Computed values

1. cubic ZrO2 (Fm-3m): PBEsol density ρ 6.314 g cm⁻³; vs measured: density 5.89 g/cm³ (cubic, single crystal)
2. Cu4Cl3Br (P4/mmm): PBEsol density ρ 5.758 g cm⁻³, mean NN distance 2.728 Å, cell length a 3.171 Å, length of lattice vector c 12.63 Å, average first-shell bond length around the Cu site 2.866 Å
3. TiSiC2 (P3m1): PBE density ρ 3.521 g cm⁻³, mean NN distance 1.926 Å, cell length a 3.249 Å, length of lattice vector c 5.158 Å, average of the 4 shortest interatomic distances from the Ti site 2.016 Å
4. LiNaO (P4/nmm): PBEsol density ρ 2.525 g cm⁻³, mean NN distance 2.117 Å, cell length a 3.363 Å, length of lattice vector c 5.342 Å, average of the 4 shortest interatomic distances from the Li site 1.988 Å